Calculated properties

Calculations on CaMg30CoO32 (space group P4/mmm, #123) with r2SCAN+U yield a quadrupole coupling size (Co) of 108 MHz and a highest NQR line (Co) of 23.2 MHz.
With r2SCAN meta-GGA, we obtain for La6NiAl2 (space group P-62m) a quadrupole coupling size (Al) of 8.32 MHz and a highest NQR line (Al) of 2.50 MHz.